Relaxed structures from a DFT study of Fe on Al's site in GaAlSb2 (P-4m2)

They can include metastable forms and reference structures, such as a clean host or a free molecule. Learned potentials proposed many of the starting structures, and made any amorphous part.

A periodic cell (Al11FeGa12Sb24, net moment 5 μB), relaxed in HSE06:
48
Lattice="-4.3383 -8.6766 -6.1288 4.3383 -8.6766 6.1288 -8.6766 4.3383 6.1288" pbc="T T T"
Al -6.508 -6.506 -3.077
Fe -2.167 -6.501 -3.048
Sb -2.169 -13.012 -1.53
Sb -6.509 -8.669 -1.534
Sb -2.174 -8.667 -1.533
Sb -6.513 -4.342 -1.532
Sb -2.17 -4.338 -1.527
Ga -0.001 -17.338 0.003
Ga -0.002 -13.024 0.007
Ga -4.341 -8.684 0.002
Ga -0.007 -8.68 -0.004
Ga -8.675 -4.329 0.007
Ga -4.341 -4.331 -0.001
Ga -0.002 -4.331 0
Sb -4.336 -10.853 1.529
Sb -0.002 -10.851 1.524
Sb -8.671 -6.507 1.522
Sb -4.34 -6.507 1.52
Sb 0.001 -6.508 1.524
Sb -4.333 -2.166 1.53
Sb -0.002 -2.155 1.525
Sb 0.028 -15.183 1.56
Sb -8.705 -2.167 1.555
Al -6.507 -10.844 3.069
Al -2.167 -10.846 3.07
Al -10.843 -6.502 3.053
Al -6.505 -6.507 3.067
Al -2.172 -6.505 3.061
Al -6.513 -2.171 3.054
Al -2.167 -2.165 3.069
Sb -6.506 -13.013 4.603
Sb -6.509 -8.677 4.603
Sb -2.169 -8.673 4.595
Sb 2.165 -8.677 4.603
Sb -6.509 -4.336 4.596
Sb -2.173 -4.339 4.596
Sb -6.511 -0.003 4.595
Ga -4.335 -8.688 6.132
Ga -0.005 -8.678 6.13
Ga -4.342 -4.34 6.128
Ga -0.003 -4.338 6.126
Ga -4.341 -0.001 6.124
Sb -4.332 -6.514 7.651
Sb -0.007 -6.507 7.651
Sb -4.336 -2.169 7.652
Al -6.504 -6.507 9.182
Al -2.168 -6.506 9.198
Al -6.507 -2.168 9.186

A periodic cell (Al11FeGa12Sb24, charge -1, net moment 4 μB), relaxed in HSE06:
48
Lattice="-4.3383 -8.6766 -6.1288 4.3383 -8.6766 6.1288 -8.6766 4.3383 6.1288" pbc="T T T"
Al -6.492 -6.509 -3.091
Al -2.166 -10.828 -3.043
Fe -2.162 -6.5 -3.049
Sb -2.172 -13.013 -1.539
Sb -6.501 -8.664 -1.523
Sb -2.173 -8.662 -1.536
Sb -6.498 -4.352 -1.537
Sb -2.166 -4.345 -1.532
Ga -0.016 -17.327 0.009
Ga -0.016 -13.045 0.011
Ga -4.315 -8.696 0.005
Ga -0.031 -8.7 -0.001
Ga -8.657 -4.315 0.003
Ga -4.315 -4.316 -0.005
Ga -0.029 -4.308 0.007
Sb 0.028 -15.188 1.542
Sb -4.343 -10.858 1.542
Sb 0.012 -10.861 1.526
Sb -8.679 -6.501 1.524
Sb -4.344 -6.503 1.515
Sb 0.006 -6.507 1.51
Sb -8.696 -2.169 1.532
Sb -4.337 -2.162 1.541
Sb 0.009 -2.148 1.536
Al -2.166 -6.501 3.048
Al -6.525 -2.162 3.048
Al -6.514 -10.851 3.08
Al -2.156 -10.856 3.066
Al 2.17 -10.858 3.084
Al -6.507 -6.505 3.067
Al 2.162 -6.504 3.06
Al -2.162 -2.155 3.072
Sb -6.509 -13.023 4.608
Sb -6.512 -8.673 4.603
Sb -2.162 -8.67 4.581
Sb 2.166 -8.674 4.589
Sb -6.521 -4.331 4.598
Sb -2.176 -4.338 4.594
Sb -6.525 -0.001 4.602
Ga -4.322 -8.702 6.128
Ga 0 -8.68 6.126
Ga -4.35 -4.344 6.129
Ga -0.002 -4.339 6.127
Ga -4.346 0.009 6.124
Sb -4.343 -6.519 7.651
Sb -0.007 -6.51 7.651
Sb -4.339 -2.167 7.65
Al -2.175 -6.507 9.196

A periodic cell (Al11FeGa12Sb24, charge -2, net moment 3 μB), relaxed in HSE06:
48
Lattice="-4.3383 -8.6766 -6.1288 4.3383 -8.6766 6.1288 -8.6766 4.3383 6.1288" pbc="T T T"
Al -6.482 -6.508 -3.111
Al -2.168 -10.82 -3.017
Sb -2.171 -8.618 -1.583
Sb -2.159 -4.392 -1.583
Sb -2.173 -13.018 -1.539
Sb -6.493 -8.657 -1.522
Sb -6.491 -4.359 -1.535
Ga -0.025 -17.303 0.027
Ga -0.024 -13.077 0.032
Ga -8.681 -8.659 -0.008
Ga -4.28 -8.702 -0.012
Ga -0.061 -8.712 -0.019
Ga -8.642 -4.286 0.023
Ga -4.279 -4.31 -0.027
Ga -0.059 -4.299 -0.011
Sb -4.348 -10.858 1.547
Sb 0.015 -10.868 1.523
Sb -8.682 -6.496 1.53
Sb -4.343 -6.501 1.505
Sb 0.003 -6.507 1.491
Sb -4.327 -2.163 1.541
Sb 0.024 -2.147 1.531
Sb 0.066 -15.195 1.581
Sb -8.733 -2.168 1.579
Al -2.163 -6.5 3.038
Al -6.528 -2.157 3.028
Al -6.516 -10.852 3.092
Al -2.152 -10.863 3.066
Al 2.159 -10.868 3.11
Al -6.503 -6.507 3.067
Al 2.15 -6.504 3.056
Fe -10.841 -2.165 3.069
Al -2.148 -2.145 3.067
Sb -6.507 -13.021 4.625
Sb -6.513 -8.672 4.615
Sb -2.165 -8.667 4.575
Sb 2.166 -8.67 4.585
Sb -6.525 -4.325 4.594
Sb -2.177 -4.334 4.591
Sb -6.528 -0.003 4.603
Ga -4.316 -8.73 6.149
Ga -0.001 -8.68 6.124
Ga -4.355 -4.348 6.13
Ga -0.003 -4.342 6.131
Sb -4.358 -6.521 7.655
Sb -0.02 -6.512 7.66
Sb -4.34 -2.163 7.65
Al -2.19 -6.503 9.205

A periodic cell (Al11FeGa12Sb24, charge -3, net moment 4 μB), relaxed in HSE06:
48
Lattice="-4.3383 -8.6766 -6.1288 4.3383 -8.6766 6.1288 -8.6766 4.3383 6.1288" pbc="T T T"
Al -6.485 -6.517 -3.116
Fe -2.172 -6.509 -3.062
Al -2.169 -10.805 -3.017
Sb -2.189 -13.024 -1.569
Sb -2.157 -8.619 -1.572
Sb -2.163 -4.385 -1.585
Sb -6.463 -8.664 -1.539
Sb -6.504 -4.356 -1.547
Ga -0.043 -17.304 0.025
Ga -0.029 -13.075 0.016
Ga -8.642 -8.667 0.009
Ga -4.254 -8.703 0.001
Ga -0.054 -8.719 -0.003
Ga -8.651 -4.291 0.03
Ga -4.288 -4.31 -0.033
Ga -0.044 -4.29 -0.019
Sb -4.365 -10.862 1.549
Sb 0.008 -10.875 1.53
Sb -8.691 -6.483 1.54
Sb -4.339 -6.497 1.505
Sb -0.01 -6.502 1.477
Sb -4.338 -2.175 1.548
Sb 0.026 -2.141 1.533
Sb 0.052 -15.2 1.571
Sb -8.727 -2.179 1.579
Al -2.156 -6.507 3.037
Al 2.139 -6.513 3.039
Al -6.525 -2.159 3.033
Al -6.517 -10.858 3.106
Al -2.16 -10.852 3.059
Al 2.15 -10.864 3.109
Al -6.501 -6.506 3.066
Al -2.146 -2.142 3.058
Sb -6.518 -13.029 4.636
Sb -6.491 -8.669 4.614
Sb -2.138 -8.667 4.573
Sb 2.161 -8.665 4.561
Sb -6.535 -4.328 4.591
Sb -2.193 -4.332 4.581
Sb -6.507 0.001 4.6
Ga -4.368 -4.342 6.135
Ga -0.017 -4.342 6.128
Ga -4.277 -8.727 6.163
Ga 0.03 -8.675 6.15
Sb -4.373 -6.509 7.66
Sb -0.033 -6.496 7.673
Sb -4.346 -2.183 7.673
Al -2.199 -6.498 9.206

A periodic cell (Al11FeGa12Sb24, charge +1, net moment 4 μB), relaxed in DD-RSH-CAM with forces of up to 0.13 eV/Å left:
48
Lattice="-4.3383 -8.6766 -6.1288 4.3383 -8.6766 6.1288 -8.6766 4.3383 6.1288" pbc="T T T"
Al -6.524 -6.511 -3.101
Fe -2.171 -6.497 -3.032
Sb -2.176 -13.014 -1.533
Sb -6.508 -8.663 -1.532
Sb -2.173 -8.708 -1.485
Sb -6.507 -4.35 -1.542
Sb -2.171 -4.29 -1.473
Ga -0.011 -13.027 -0.017
Ga -4.348 -8.689 0.009
Ga -8.661 -4.326 -0.016
Ga -4.353 -4.325 0.005
Sb -4.339 -10.863 1.546
Sb -0.006 -10.865 1.536
Sb -8.668 -6.5 1.532
Sb -4.349 -6.507 1.54
Sb 0.003 -6.507 1.544
Sb -4.322 -2.154 1.548
Sb -0.004 -2.142 1.54
Sb -0.012 -15.185 1.551
Sb -8.677 -2.167 1.557
Al -10.84 -6.504 3.036
Al -6.501 -2.172 3.039
Al -6.505 -10.844 3.067
Al -2.167 -10.849 3.062
Al -6.509 -6.503 3.069
Al -2.174 -6.501 3.053
Al -2.163 -2.163 3.069
Sb -6.503 -13.018 4.603
Sb -6.509 -8.678 4.605
Sb -2.165 -8.672 4.583
Sb 2.157 -8.678 4.599
Sb -6.506 -4.331 4.6
Sb -2.174 -4.34 4.595
Sb -6.505 -0.004 4.597
Ga -4.323 -8.692 6.111
Ga -0.008 -8.679 6.116
Ga -8.668 -4.344 6.131
Ga -4.339 -4.338 6.12
Ga -0.006 -4.337 6.116
Ga -8.662 0.01 6.132
Ga -4.337 -0.002 6.116
Sb -4.332 -6.52 7.658
Sb -0.021 -6.507 7.657
Sb -4.332 -2.17 7.665
Al -6.504 -6.505 9.16
Al -2.173 -6.512 9.189
Al -6.502 -2.168 9.174
Ga -4.345 -4.324 12.233

A periodic cell (Al11FeGa12Sb24, charge -1, net moment 4 μB), relaxed in DD-RSH-CAM:
48
Lattice="-4.3383 -8.6766 -6.1288 4.3383 -8.6766 6.1288 -8.6766 4.3383 6.1288" pbc="T T T"
Al -6.51 -6.511 -3.092
Fe -2.162 -6.501 -3.05
Al -2.164 -10.844 -3.042
Sb -2.178 -13.022 -1.546
Sb -6.504 -8.664 -1.527
Sb -2.173 -8.704 -1.517
Sb -6.494 -4.353 -1.546
Sb -2.166 -4.302 -1.513
Ga -0.022 -13.038 0.002
Ga -4.323 -8.703 0.013
Ga -0.023 -8.705 0.007
Ga -8.652 -4.324 -0.006
Ga -4.321 -4.31 0.005
Ga -0.021 -4.304 0.015
Sb -0.015 -15.188 1.52
Sb 0.014 -10.864 1.536
Sb -8.678 -6.503 1.529
Sb -4.345 -6.503 1.522
Sb 0.005 -6.507 1.514
Sb -8.653 -2.169 1.511
Sb -4.329 -2.157 1.549
Sb 0.012 -2.147 1.546
Sb -4.345 -10.863 1.553
Al -2.166 -6.499 3.046
Al -6.516 -10.851 3.083
Al -2.156 -10.856 3.066
Al 2.172 -10.841 3.086
Al -6.508 -6.504 3.066
Al 2.162 -6.504 3.055
Al -6.51 -2.162 3.051
Al -2.159 -2.154 3.075
Sb -6.509 -13.025 4.601
Sb -6.512 -8.671 4.597
Sb -2.157 -8.668 4.569
Sb 2.162 -8.665 4.582
Sb -6.519 -4.331 4.593
Sb -2.176 -4.338 4.588
Sb -6.523 0 4.597
Ga -4.316 -8.693 6.119
Ga -0.001 -8.679 6.125
Ga 4.317 -8.658 6.13
Ga -4.348 -4.343 6.128
Ga -0.004 -4.339 6.127
Ga -4.345 0.007 6.125
Sb -4.344 -6.516 7.655
Sb -0.017 -6.509 7.654
Sb -4.338 -2.168 7.656
Al -2.179 -6.509 9.196

A periodic cell (Al11FeGa12Sb24, charge -2, net moment 3 μB), relaxed in DD-RSH-CAM:
48
Lattice="-4.3383 -8.6766 -6.1288 4.3383 -8.6766 6.1288 -8.6766 4.3383 6.1288" pbc="T T T"
Al -6.521 -6.515 -3.106
Fe -2.177 -6.502 -3.053
Al -2.166 -10.844 -3.032
Sb -2.178 -13.026 -1.56
Sb -6.488 -4.358 -1.561
Sb -6.494 -8.664 -1.54
Sb -2.159 -8.701 -1.537
Sb -2.159 -4.304 -1.538
Ga -0.015 -17.334 0.012
Ga -0.019 -13.047 0.011
Ga -8.667 -8.665 0.006
Ga -4.3 -8.699 0.012
Ga -0.019 -8.711 0.008
Ga -8.636 -4.312 0.008
Ga -4.303 -4.313 0
Ga -0.019 -4.297 0.005
Sb -0.032 -15.193 1.535
Sb 0.005 -10.871 1.546
Sb -8.689 -6.498 1.546
Sb -4.34 -6.499 1.528
Sb -0.006 -6.502 1.501
Sb -8.664 -2.169 1.542
Sb -4.361 -10.862 1.559
Sb -4.332 -2.157 1.557
Sb 0.023 -2.148 1.554
Al -2.156 -6.495 3.041
Al 2.151 -6.506 3.046
Al -6.505 -2.159 3.048
Al -6.521 -10.852 3.081
Al -2.162 -10.858 3.058
Al 2.159 -10.839 3.09
Al -6.503 -6.51 3.062
Al -2.147 -2.15 3.061
Sb -6.509 -13.015 4.607
Sb -6.512 -8.677 4.594
Sb -2.155 -8.667 4.555
Sb 2.17 -8.664 4.564
Sb -6.517 -4.334 4.582
Sb -2.169 -4.33 4.576
Sb -6.514 0.004 4.593
Ga -4.306 -8.702 6.132
Ga 0.01 -8.677 6.126
Ga -4.34 -4.348 6.132
Ga 0.002 -4.345 6.136
Sb -4.37 -6.515 7.668
Sb -0.048 -6.515 7.675
Sb -4.349 -2.17 7.664
Al -2.203 -6.498 9.204

A periodic cell (Al11FeGa12Sb24, charge -3, net moment 2 μB), relaxed in DD-RSH-CAM:
48
Lattice="-4.3383 -8.6766 -6.1288 4.3383 -8.6766 6.1288 -8.6766 4.3383 6.1288" pbc="T T T"
Al -6.529 -6.521 -3.097
Fe -2.182 -6.503 -3.064
Al -2.173 -10.843 -3.033
Sb -2.181 -13.028 -1.562
Sb -6.475 -4.363 -1.558
Sb -6.487 -8.666 -1.535
Sb -2.162 -8.693 -1.54
Sb -2.157 -4.311 -1.544
Ga -0.012 -17.333 0.004
Ga -4.337 -13.021 0.022
Ga -0.013 -13.05 0.013
Ga -8.653 -8.663 0.025
Ga -4.29 -8.698 0.03
Ga -0.017 -8.712 0.008
Ga -8.624 -4.307 0.017
Ga -4.289 -4.313 0.02
Ga -0.014 -4.29 0.004
Sb -0.043 -15.2 1.524
Sb -0.006 -10.871 1.538
Sb -8.696 -6.492 1.543
Sb -4.344 -6.501 1.523
Sb -0.017 -6.496 1.483
Sb -8.663 -2.163 1.534
Sb 0.016 -2.146 1.543
Sb -4.369 -10.863 1.553
Sb -4.341 -2.151 1.552
Al -2.159 -6.487 3.043
Al 2.141 -6.504 3.038
Al -6.524 -10.855 3.084
Al -2.172 -10.866 3.064
Al 2.149 -10.844 3.085
Al -6.506 -6.509 3.067
Al -6.509 -2.156 3.058
Al -2.154 -2.143 3.063
Sb -2.148 -8.666 4.542
Sb -6.498 -13.019 4.606
Sb -6.504 -8.677 4.591
Sb 2.161 -8.664 4.558
Sb -6.505 -4.334 4.587
Sb -2.16 -4.324 4.57
Sb -6.5 0.004 4.602
Ga -4.291 -8.705 6.131
Ga 0.006 -8.675 6.139
Ga -4.326 -4.353 6.145
Sb -4.376 -6.525 7.661
Sb -0.055 -6.515 7.667
Sb -4.352 -2.173 7.659
Al -2.208 -6.504 9.208

A periodic cell (Al11FeGa12Sb24, net moment 5 μB), relaxed in DD-RSH-CAM:
48
Lattice="-4.3383 -8.6766 -6.1288 4.3383 -8.6766 6.1288 -8.6766 4.3383 6.1288" pbc="T T T"
Al -6.517 -6.511 -3.093
Fe -2.169 -6.499 -3.042
Sb -2.18 -13.019 -1.541
Sb -6.509 -8.668 -1.537
Sb -2.172 -8.709 -1.497
Sb -6.502 -4.348 -1.549
Sb -2.171 -4.29 -1.488
Ga -0.014 -13.028 -0.009
Ga -4.343 -8.692 0.011
Ga -0.001 -8.69 0.008
Ga -8.659 -4.324 -0.007
Ga -4.346 -4.324 0.01
Sb -0.016 -15.184 1.533
Sb -4.347 -10.859 1.546
Sb 0 -10.866 1.534
Sb -8.671 -6.5 1.527
Sb -4.341 -6.509 1.534
Sb 0.003 -6.504 1.526
Sb -8.664 -2.169 1.538
Sb -4.324 -2.154 1.544
Sb 0.009 -2.146 1.54
Al -6.501 -2.167 3.047
Al -6.51 -10.848 3.078
Al -2.167 -10.849 3.063
Al -10.836 -6.506 3.056
Al -6.507 -6.507 3.069
Al -2.166 -6.5 3.055
Al -2.158 -2.163 3.069
Sb -6.508 -13.02 4.603
Sb -6.506 -8.676 4.601
Sb -2.166 -8.671 4.575
Sb 2.159 -8.673 4.588
Sb -6.512 -4.333 4.591
Sb -2.172 -4.336 4.589
Sb -6.508 0 4.592
Ga -4.321 -8.693 6.122
Ga -0.007 -8.677 6.123
Ga 4.325 -8.663 6.119
Ga -4.343 -4.338 6.124
Ga -0.006 -4.34 6.128
Ga -8.67 0.019 6.136
Ga -4.339 0 6.125
Sb -4.34 -6.514 7.653
Sb -0.019 -6.511 7.66
Sb -4.333 -2.171 7.662
Al -6.507 -6.504 9.179
Al -2.179 -6.507 9.194
Al -6.508 -2.168 9.178
